Simulation summary

Compound; Symmetry; Functional; Result
Au2AlTe3; Cc; r2SCAN+rVV10; barycentre of the filled part of the Te 5p band referenced to the Fermi energy -3.26 eV
C11H18N4O5SZn; P-1; r2SCAN+rVV10; "occupation n_2p per N atom 3.3; occupied N 2p band center relative to the valence band maximum -4.96 eV; occupation n_1s per H atom 0.6; occupied H 1s band center relative to the valence band maximum -4.99 eV; occupation n_3d per Zn atom 9.9; occupied Zn 3d band center relative to the valence band maximum -4.98 eV"
Rb₄ScPa₃Te₈; R-3m, no. 166; r2SCAN+rVV10; "magnitude of m_s(Sc) with SOC 0.18 Bohr magnetons; magnitude of m_s(Pa) with SOC 1.35 Bohr magnetons"
ordered Zr₀.₅Ti₀.₅Mn₂; C2/m, no. 12; r²SCAN; atomic volume 15.4 A^3/atom
Ba₃Cu₂O₅; Immm, no. 71; r²SCAN; "occupation n_5p per Ba atom 5.8; occupied Ba 5p band center relative to the valence band maximum -11.37 eV; occupation n_3d per Cu atom 9.3; occupied Cu 3d band center relative to the valence band maximum -2.76 eV; occupation n_2p per O atom 5.3; occupied O 2p band center relative to the valence band maximum -2.30 eV"
ScNi₂Rh; P4/mmm, no. 123; r²SCAN; "dip position in the reflection spectrum 700 nm; reflectance at the dip minimum 52 %"
UCl₃F; C2/m, no. 12; HSE06; theoretical E_g (direct) 3.12 eV
CoNiPt₆; P4/mmm, no. 123; r²SCAN; "average Bader volume per Co atom 9.6 Å3; average Bader volume per Ni atom 9.9 Å3; average Bader volume per Pt atom 15.9 Å3"
Ag₆CuF₁₂; R-3, no. 148; r²SCAN; "shear modulus 14.9 GPa; Young's modulus (Y) 41.8 GPa; Poisson's ratio 0.40; ρ 5.79 g/cm³; bulk modulus of elasticity 66.6 GPa; A_U 0.45"
Mg2Pt3Si2; R3m; r²SCAN; "L* value 78; a* value -1; b* coordinate in CIELAB colour space 17; metric chroma C*_ab 17"
CaPdCuZn; R3m, no. 160; r²SCAN; atomic volume 19.5 A^3/atom
Rb₂TeBr₂Cl₄; I4/m, no. 87; r2SCAN+rVV10; "mean Bader effective charge Q_B of Rb 0.88 e; mean Bader effective charge Q_B of Te 1.69 e; mean Bader effective charge Q_B of Br -0.52 e; mean Bader effective charge Q_B of Cl -0.60 e"